Simulation summary

[derived from a search for surface states (r2SCAN)] dialuminum tritelluride (Al2Te3) (space group Cmc2_1, no. 36): semi-local surface gap normalised to the bulk value, E_g,surf/E_g,bulk = 69 %
[PBEsol] BaCuSi (space group P213): shear modulus G = 25 GPa, Young's modulus = 65 GPa